Calculated properties

Formula & Symmetry & Case & Method & Result \\
\hline
Hf$_{3}$N$_{4}$Nb & P$\bar{6}$m2 & - & HSE06 & average DOS within approximately ±0.2 eV of the Fermi level 0.292 states/eV per atom \\
Cu$_{6}$SnW & P4/mmm & - & r²SCAN & average DOS within approximately ±0.2 eV of the Fermi level 0.348 states/eV per atom \\
Zr4Ag & I4/mmm & - & r²SCAN & average DOS within approximately ±0.2 eV of the Fermi level 0.889 states/eV per atom; directionally averaged bare plasma frequency 3.293 eV; Drude ħω_p (ab-plane component) 3.470 eV; unscreened plasma frequency along c 2.908 eV; bulk resistivity × MFP, directional mean 17.83 10⁻¹⁶ Ω m²; bulk resistivity × MFP, basal plane 15.76 10⁻¹⁶ Ω m² \\
Al$_{2}$NbRh$_{4}$Ti & Pmm2 & on the lattice of TiNbCo4Al2 & HSE06 & average DOS within approximately ±0.2 eV of the Fermi level 0.395 states/eV per atom \\
Cu$_{6}$InSn & P$\bar{6}$m2 & on the lattice of Ni6InSn & PBEsol & average DOS within approximately ±0.2 eV of the Fermi level 0.282 states/eV per atom \\
Pt5Zn & P4/mmm & - & r²SCAN & average DOS within approximately ±0.2 eV of the Fermi level 1.169 states/eV per atom; directionally averaged bare plasma frequency 6.563 eV; Drude ħω_p (ab-plane component) 7.293 eV; unscreened plasma frequency along c 4.782 eV; bulk resistivity × MFP, directional mean 6.558 10⁻¹⁶ Ω m²; bulk resistivity × MFP, basal plane 5.495 10⁻¹⁶ Ω m² \\
Au$_{3}$Pt$_{2}$ & R$\bar{3}$m & +1% biaxial strain in the (0001) plane & OFR2 & average DOS within approximately ±0.2 eV of the Fermi level 0.463 states/eV per atom; elastic strain energy 2.760 meV atom⁻¹; mean in-plane stress (negative in compression) 2.458 GPa \\
AlNb & P6$_{3}$/mmc & - & HSE06 & average DOS within approximately ±0.2 eV of the Fermi level 0.409 states/eV per atom; average electron speed at the Fermi level 6.358 10⁵ m/s \\
Cr3Si-type Nb$_{3}$Sb & - & - & r²SCAN & average DOS within approximately ±0.2 eV of the Fermi level 0.543 states/eV per atom \\
AlGaZr$_{4}$ & I422 & - & r²SCAN & average DOS within approximately ±0.2 eV of the Fermi level 0.972 states/eV per atom; directionally averaged bare plasma frequency 3.595 eV; Drude ħω_p (ab-plane component) 3.197 eV; unscreened plasma frequency along c 4.281 eV; bulk resistivity × MFP, directional mean 14.31 10⁻¹⁶ Ω m²; bulk resistivity × MFP, basal plane 17.31 10⁻¹⁶ Ω m² \\
Rh$_{3}$YZr$_{2}$ & P4/mmm & - & r2SCAN+SOC & average DOS within approximately ±0.2 eV of the Fermi level 0.768 states/eV per atom \\
NiSi & P6$_{3}$/mmc & - & r²SCAN & average DOS within approximately ±0.2 eV of the Fermi level 0.402 states/eV per atom; average electron speed at the Fermi level 7.711 10⁵ m/s \\
MgYCu4 & F-43m & - & LDA & average DOS within approximately ±0.2 eV of the Fermi level 0.454 states/eV per atom \\
BaVN2 & P4/nmm & - & HISS & average DOS within approximately ±0.2 eV of the Fermi level 0.512 states/eV per atom \\
BaRh$_{2}$Sn & R$\bar{3}$m & -1.5% uniaxial strain along [0001] & TM & average DOS within approximately ±0.2 eV of the Fermi level 0.715 states/eV per atom; average electron speed at the Fermi level 4.266 10⁵ m/s \\
SSbSc$_{2}$ & R3m & - & HISS & average DOS within approximately ±0.2 eV of the Fermi level 0.545 states/eV per atom; average electron speed at the Fermi level 3.519 10⁵ m/s \\